Calculated properties

At the RPBE on r²SCAN geometries level, an Al atom occupying an Ta site in amorphous Ta4N (arithmetic mean over sites) (remark: not checked against measurements; a learned potential made the glass; some hops differ from the host atom's; sites were chosen for an easy hop of the host's atom) shows a dopant–vacancy pair binding energy, adjacent Ta vacancy, positive if attractive of 0.04 eV and an activation energy offset from tantalum self-diffusion by vacancy hopping (migration energy difference minus vacancy binding energy) of -0.39 eV. At the PBEsol on r²SCAN geometries level, W on Ta's site in amorphous Ni50Ta50 (mean over sites) (remark: not checked against measurements; a learned potential made the glass; only 2 sites gave a value; sites were chosen for an easy hop of the host's atom) shows a dopant–vacancy pair binding energy, adjacent Ta vacancy, positive if attractive of -0.43 eV and an energy barrier for hopping into an adjacent Ta vacancy of 0.43 eV. According to r2SCAN, an Mo atom occupying an Ta site in amorphous Ni50Ta50 (arithmetic mean over sites) (remark: not checked against measurements; a learned potential made the glass; only 2 sites gave a value; sites were chosen for an easy hop of the host's atom) has a dopant–vacancy pair binding energy, adjacent Ta vacancy, positive if attractive of -0.50 eV and an energy barrier for hopping into an adjacent Ta vacancy of 0.30 eV. According to PBEsol on r²SCAN geometries, an Au atom occupying an Ta site in amorphous Ta50C25N25 (arithmetic mean over sites) (remark: not checked against measurements; a learned potential made the glass; some hops don't start from their lowest state; some hops differ from the host atom's; only 2 sites gave a value; sites were chosen for an easy hop of the host's atom) has a dopant–vacancy pair binding energy, adjacent Ta vacancy, positive if attractive of -0.01 eV. At the r2SCAN level, an Ag atom occupying an Ta site in amorphous Ta40W35Si25 (arithmetic mean over sites) (remark: not checked against measurements; a learned potential made the glass; only 1 site gave a value; sites were chosen for an easy hop of the host's atom) shows a dopant–vacancy pair binding energy, adjacent Ta vacancy, positive if attractive of 0.27 eV, an energy barrier for hopping into an adjacent Ta vacancy of 0.34 eV and an activation energy offset from tantalum self-diffusion by vacancy hopping (migration energy difference minus vacancy binding energy) of -0.40 eV. According to PBEsol on r²SCAN geometries, an Cu atom occupying an Ta site in amorphous Ta50N32O18 (arithmetic mean over sites) (remark: not checked against measurements; a learned potential made the glass; sites were chosen for an easy hop of the host's atom) has a dopant–vacancy pair binding energy, adjacent Ta vacancy, positive if attractive of -0.36 eV. At the RPBE on r²SCAN geometries level, an Ru atom occupying an Ta site in amorphous Ta50Si20N30 (arithmetic mean over sites) (remark: not checked against measurements; a learned potential made the glass; sites were chosen for an easy hop of the host's atom) shows a dopant–vacancy pair binding energy, adjacent Ta vacancy, positive if attractive of -0.08 eV, an energy barrier for hopping into an adjacent Ta vacancy of 1.25 eV and an activation energy offset from tantalum self-diffusion by vacancy hopping (migration energy difference minus vacancy binding energy) of -0.28 eV. At the PBEsol on r²SCAN geometries level, an Cu atom occupying an Ta site in amorphous TaC (arithmetic mean over sites) (remark: not checked against measurements; a learned potential made the glass; some hops differ from the host atom's; only 1 site gave a value; sites were chosen for an easy hop of the host's atom) shows a dopant–vacancy pair binding energy, adjacent Ta vacancy, positive if attractive of 0.14 eV. According to RPBE on r²SCAN geometries, Si on Ta's site in amorphous Ta50C25N25 (mean over sites) (remark: not checked against measurements; a learned potential made the glass; some hops don't start from their lowest state; some hops differ from the host atom's; sites were chosen for an easy hop of the host's atom) has a dopant–vacancy pair binding energy, adjacent Ta vacancy, positive if attractive of 0.35 eV and an activation energy offset from tantalum self-diffusion by vacancy hopping (migration energy difference minus vacancy binding energy) of -1.41 eV. At the r2SCAN level, an Mo atom occupying an Ta site in amorphous Ta50N32O18 (arithmetic mean over sites) (remark: not checked against measurements; a learned potential made the glass; some hops differ from the host atom's; sites were chosen for an easy hop of the host's atom) shows a dopant–vacancy pair binding energy, adjacent Ta vacancy, positive if attractive of -0.35 eV. According to r2SCAN, an Ru atom occupying an Ta site in amorphous Ta4N5 (arithmetic mean over sites) (remark: not checked against measurements; a learned potential made the glass; sites were chosen for an easy hop of the host's atom) has a dopant–vacancy pair binding energy, adjacent Ta vacancy, positive if attractive of -0.81 eV, an energy barrier for hopping into an adjacent Ta vacancy of 1.07 eV and an activation energy offset from tantalum self-diffusion by vacancy hopping (migration energy difference minus vacancy binding energy) of 0.43 eV. At the r2SCAN level, Al on Ta's site in amorphous TaN (mean over sites) (remark: not checked against measurements; a learned potential made the glass; some hops don't start from their lowest state; sites were chosen for an easy hop of the host's atom) shows a dopant–vacancy pair binding energy, adjacent Ta vacancy, positive if attractive of 0.21 eV and an activation energy offset from tantalum self-diffusion by vacancy hopping (migration energy difference minus vacancy binding energy) of -1.57 eV.